Computed values

[DFT-r2SCAN] CrIr2Ag (P4/mmm): cell volume per atom = 14.5 Å3/atom
[DFT-r2SCAN] Zr3Nb4N8 (R3m): magnetic moment per atom = 0.00 μB/atom